First-principles data

When Lu substituting for Cd in CdSe (Fm-3m) (1 in 16) is calculated with PBEsol, the ΔE_sub is -3.48 eV.

When a neutral tantalum-on-niobium antisite (TaNb) (site 4 of 5) in monoclinic TaNb5As2P4 (Cm, no. 8) (supercell size: 36 atoms) is calculated with r2SCAN, the density of states within about 0.4 eV of the Fermi energy is 0.215 states/eV per atom.